{"formula": "Zr4Pt2NiPd", "sg": "Pm", "case": "-0.8% biaxial strain in the (001) plane", "xc": "hybrid DFT (HSE06)", "computed band gap [eV]": 0.00}
{"formula": "ZrSnSe2Te2", "sg": "P-3m1, no. 164", "case": "-3% biaxial strain in the (0001) plane", "xc": "r2SCAN+D3(BJ)", "strain normal to the (0001) plane [%]": 1.381}